{"formula": "Zr-Ni-Cu-Zn compound ZrNiCuZn", "sg": "F4̄3m", "xc": "LDA", "density of states within about 0.4 eV of the Fermi energy [states/eV per atom]": 0.697}